| Formula | Space group | Case | Functional | Remark | Result |
|---|---|---|---|---|---|
| InTi4MgN2 | #187 | - | GGA-PBEsol | - | bulk modulus 127 GPa |
| Li2TaNbO6 | P4mm | Mo substituting for Nb, 1 in 4 | HSE | - | calculated gap between filled and empty levels 1.751 eV; net spin moment of the cell 1 μB; largest spin moment on one atom 0.480 μB |
| B2CS | #122 | - | HSE | - | calculated smallest direct gap 2.213 eV; hole mass (harmonic mean over directions) 0.326 m_e |
| Ga3In5P6Sb2 | #42 | neutral missing In atom (next to 4 P), 32-atom cell, from the pure elements | PET-OMat-S+D3(BJ) (machine-learned potential) | - | defect formation energy 3.67 eV |
| Ga2NiCo2IrMn2 | #115 | substitutional Fe on the Co site (site 1 of 2), 1 in 8 | GGA-PBEsol | - | density of states within about 0.4 eV of the Fermi level 0.570 states/eV per atom; spin polarisation near the Fermi level 36.68 %; net spin moment of the cell 34.79 μB; largest spin moment on one atom 3.055 μB |
| Sc2Y3(11-20) | #166 | 3.4 Å film | WC | - | density of states within about 0.2 eV of the Fermi level 2.849 states/eV per atom |
| LiRbGeF6(11-20) | #149 | 10.4 Å film | r²SCAN | - | surface energy 0.67 J/m2 |
| SnZnAg2S3Te | #1 | substitutional Bi on the Te site, 1 in 5 | HSE | doubtful | calculated widest gap near the Fermi level 0.608 eV |
| K2FrAs(110) | #225 | 5.9 Å film | mBEEF | - | electron affinity 1.92 eV |
| CuPtRhNb | #119 | - | PET-MAD-S 1.6 (machine-learned potential) | - | energy of formation -0.55 eV/atom |
| UBaTe4(110) | #12 | 11.1 Å film | PBEsol+D3(BJ)-ATM | - | density of states within about 0.2 eV of the Fermi level 1.130 states/eV per atom; spin polarisation near the Fermi level 99.97 %; largest spin moment on one atom 2.088 μB |
| Au6La | #15 | - | r²SCAN | - | calculated band gap 0.00 eV |
| Al3AgTi | #160 | - | DFT-LDA | - | density of states within about 0.4 eV of the Fermi level 0.577 states/eV per atom |
| Ga6AlAs5Sb2 | I-4m2 | - | GGA-PBEsol | - | calculated widest gap near the Fermi level 0.252 eV; calculated gap between filled and empty levels 0.252 eV |
| CoRuSc4(100) | #97 | 15.6 Å film | HSE | - | density of states within about 0.2 eV of the Fermi level 0.623 states/eV per atom |
| Mg2SrP2(11-20) | #164 | 12.8 Å film | LAK | doubtful: it includes the strain energy of another functional's geometry | surface energy 0.96 J/m2 |